Simulation summary

formula; space group; system; method; result
AgHg2InS4; I-42m; +2% uniaxial strain along [001]; r²SCAN; "a-axis lattice constant 5.859 angstrom; cell length c 11.83 angstrom; D_calc 6.150 g/cm3; average nearest-neighbour interatomic distance 2.516 angstrom; shortest In–neighbor distance in the first coordination shell 2.486 angstrom; d_max from In to its first coordination shell 2.486 angstrom"
hexagonal Nb4ZnC2S; P-6m2; -; GGA-PBEsol; atomic volume 14 A^3/atom